Computed values

When Hf at the [1-210](10-11) STGB in hcp Ru (tilt axis [1-210], boundary plane (10-11)) (area per solute atom of 0.66 nm²) is calculated with DFT (r2SCAN) (remark: only its sign was checked against measurements), the ΔW_sep per solute atom (Rice-Wang), as-cleaved solute site, negative for embrittlement is -0.32 eV and the Δ(2γ_int), solute left at its as-cleaved site is -0.08 J m-2.
We ran r²SCAN+rVV10 on a Si atom (in Cl3Si; bonded to 3 Cl, and to Rh of the surface) of reacted SiCl4 (split into Cl3Si (on Rh) and Cl (on Rh)) on clean Rh(111) surface (at a coverage of 1.01/nm²) (remark: other products may be lower) and found that its length of the shortest silicon–chlorine bond is 2.05 angstrom, its maximum bond distance r_max(Si–Cl) is 2.16 angstrom, its Si–Rh bond length to the surface is 2.21 angstrom and its height z (z = 0 at the top heavy atom of the adsorbate-free surface) is 2.2 angstrom.
When an O atom (bonded to 1 In and 2 Zn; 3.10 Å from the defect) at an O vacancy (charge +2; the missing O was bonded to 1 In, 2 Ga and 1 Zn; nearest metals In at 2.4 Å, Ga at 2.5 Å, Zn at 2.5 Å, Ga at 2.7 Å and Ga at 3.3 Å) in amorphous InGaZnO4 with a low mass density of 5.53 g cm⁻³ is calculated with DFT (r2SCAN) (remark: such values missed their lab check; a learned potential made the glass), the C_Q(¹⁷O) is 5.68 MHz and the η_Q is 0.52.
When an extra Mg atom in amorphous sp²-bonded BN (charge 0, mean over cells) is calculated with r²SCAN+rVV10 on r²SCAN geometries (remark: not checked against measurements; the glass is a bond-switching model; may be too low, as a lower state was found), the barrier to diffuse 10 Å from its lowest-energy site is 2.68 eV.
We ran PBE0-D3(BJ) on gaseous Be(NEtMe)2 and found that its central-atom-to-ligand Be-N distance is 1.511 angstrom, its IAO atomic charge at the Be center is 1.55 e and its q(Be) of the central atom from Bader analysis is 1.69 e.
We ran DFT (r2SCAN) on an ordered alloy formed by replacing 1 out of every 8 Ga atoms with Be in GaN (gallium nitride) (P63mc, hexagonal) (WZ structure, P3m1 Ga7BeN8 cell, charge state q = 0, tension ∥ [0001], other σ_ij = 0) and found that its interatomic distance of the most elongated Be-N neighbor pair at 0% strain in tension is 1.776 angstrom, its interatomic distance of the most elongated Be-N neighbor pair at 1% strain in tension is 1.791 angstrom, its interatomic distance of the most elongated Be-N neighbor pair at 2.5% strain in tension is 1.814 angstrom, its interatomic distance of the most elongated Be-N neighbor pair at 5% strain in tension is 1.861 angstrom, its interatomic distance of the most elongated Be-N neighbor pair at 7.5% strain in tension is 1.979 angstrom and its interatomic distance of the most elongated Be-N neighbor pair at 8.8% strain in tension is 2.111 angstrom.
We ran transition-state theory on r²SCAN+rVV10 on the reaction Ru(dmbd)(CO)3 → RuC9H10O3(NH2)* (in which the surface's Si-N bond parts, with what it took from the surface in brackets; Ru(dmbd)(CO)3 = tricarbonyl(2,3-dimethylbutadiene)ruthenium) at a full inhibitor layer of acetylacetone (enol) (bound by Hacac + NH2* → C5H7O2* + NH3; 3.4 per nm²), less one molecule per cell, on amorphous Si3N4 with 4.3 NH2 and 4.3 NH per nm² (1.16 nm² cell, gas at 10 Pa) (remark: not checked against measurements; its edge-sharing tetrahedra may be unusually reactive; one patch of a glass that a learned potential made; the slab has a lower form; with estimated vibrations) and found that its log10 of the frequency factor for reaction of the adsorbed molecule in s⁻¹ at 250 °C is 11.3 and its log10 of the surface reaction rate constant relative to the adsorbed state, k in s⁻¹, T = 250 °C is -5.5.
We ran transition-state theory on rev-vdW-DF2//r²SCAN+rVV10 on the reaction O-H* + Hf(MeCp)2Me2 → O-Hf(MeCp)2Me* + CH4 (Hf(MeCp)2Me2 = dimethylbis(methylcyclopentadienyl)hafnium) on a-HfO2 with a surface OH coverage of 6.7 per nm² (cell footprint 1.19 nm², gas pressure set to 10 Pa) (remark: this method missed its lab check on sticking probabilities; a higher saddle may lie on the way; an approximate top, which may be no true saddle; crowded by its periodic images; one patch of a glass that a learned potential made) and found that its activation energy for reaction out of the adsorbed state from the Arrhenius equation at 250 °C is 0.81 eV and its log10 of the surface reaction rate constant relative to the adsorbed state, k in s⁻¹, T = 250 °C is 3.3.
When the gas-phase dissociative ionization e⁻ + Se(OH)(OiPr) → Se(OH) + OiPr⁺ (rearranged) + 2 e⁻ is calculated with B2GP-PLYP-D3(BJ)//ωB97X-D3(BJ) (remark: not checked against measurements), the thermodynamic energy threshold E_thr at 0 K is 8.11 eV.
When the etch step (*O)SiF3 + HF(g) → *OH + SiF4(g) (HF breaking the last Si-O back bond; once the site has reacted with 2 HF) on amorphous SiO2 with a free OH density of 1.4 nm⁻² (Si center with bond distances of 1.56, 1.57 and 1.58 Å to F and 1.59 Å to O before reaction, 1.59 Å bond cleaved, 1.45 nm² simulation cell) is calculated with r²SCAN+rVV10 (remark: one patch of a glass that a learned potential made; one site of one small amorphous model; the surface is metastable, as it has a lower form), the highest occupied orbital energy of the initial slab on the absolute vacuum scale is -8.30 eV, the pre-reaction lowest unoccupied energy level of the slab with respect to vacuum is -2.38 eV, the highest occupied eigenvalue of the reacted slab, referenced to the vacuum level, with no gas-phase products present is -8.01 eV and the lowest unoccupied eigenvalue of the reacted slab, referenced to the vacuum level, with no gas-phase products present is -2.01 eV.
When the reaction MoCl5 → MoCl4* + Cl* at a full inhibitor layer of (dimethylamino)trimethylsilane (bound by SiMe3(NMe2) + H* → SiC3H9* + C2H7N; 3.4 per nm²), less one molecule per cell, on amorphous TiO2 with 4.1 OH per nm² (1.46 nm² cell) is calculated with r²SCAN+rVV10 (remark: not checked against measurements; a product has no bond to the surface, and might desorb; one patch of a glass that a learned potential made), the reaction energy from the separated reactants to the adsorbed products is -1.21 eV.
When the band of the O-H stretch of hydrogen-bonded OH bonded to three Zn (4 modes per cell) on hydroxylated wurtzite ZnO(10-10), with 3.0 terminal OH, 3.0 bridging OH and 3.0 H2O per nm² (1.3 nm² cell) is calculated with DFT (PBEsol) (remark: not checked against measurements; rough, from few k-points), the I_IR per cell (in-plane, x + y) is 5900 km/mol.
When Mg2Ru5B4 (Pbam) (r2SCAN structure, axes c < a < b) is calculated with r²SCAN + Boltzmann transport with a constant mean free path (remark: this method missed its lab check; so anisotropic that a polycrystal's value can lie far from the mean), the 1/(e·abs(mean R_H)) at 295 K is 2.61 ×10²² cm⁻³ and the Hall mobility per nm of mean free path at 295 K is 1.38 cm² V⁻¹ s⁻¹.
We ran r²SCAN+rVV10 on wz-Zn0.67Mg0.33O with Al and compensating vacancies on 12.5% and 6.25% of the cation lattice sites, respectively (unstressed, disorder represented by a single Zn23Mg16Al6O48 quasirandom cell) (remark: this method missed its lab check) and found that its high-frequency dielectric constant perpendicular to the c axis is 3.36 and its optical dielectric constant along the c-axis is 3.43.
When the reaction Si-O + H2O → Si-OH + H-O of one molecule with one Si-O bond in non-crystalline Na2Si2O5 (at a representative 1.56 Å Si–O bond, attacked Si coordinated by 4 O, leaving O by 1 Si and 3 Na at 112°, 113° and 144° to the bond) is calculated with transition-state theory on r²SCAN+rVV10 (remark: not checked against measurements; a learned potential made the glass; other bonds change too; includes the molecule's move from another atom, where it may react more easily; the attacked bond doesn't fully break; no tunnelling or back reaction), the log10(A/s⁻¹) at 25 °C (ZPE term included in A) is 14.1, the log10(A/s⁻¹) at 400 °C (ZPE term included in A) is 13.4 and the log10(A/s⁻¹) at 900 °C (ZPE term included in A) is 13.2.
When an adlayer of CN on Ni(111) (0.85 nm² cell) is calculated with r²SCAN+rVV10//rev-vdW-DF2 (remark: not checked against measurements), the average formation energy per adsorbate at a coverage of 1.2 nm⁻², relative to gas-phase CH4, NH3 and H2 is 2.21 eV, the average formation energy per adsorbate at a coverage of 2.4 nm⁻², relative to gas-phase CH4, NH3 and H2 is 2.19 eV, the average formation energy per adsorbate at a coverage of 3.5 nm⁻², relative to gas-phase CH4, NH3 and H2 is 2.24 eV and the average formation energy per adsorbate at a coverage of 4.7 nm⁻², relative to gas-phase CH4, NH3 and H2 is 2.23 eV.